[r2SCAN+rVV10] Tl4Sc3NpTe8 in R-3m: dNN(Sc–Te) = 2.96 Å, dNN(Np–Te) = 3.10 Å, dNN(Tl–Te) = 3.32 Å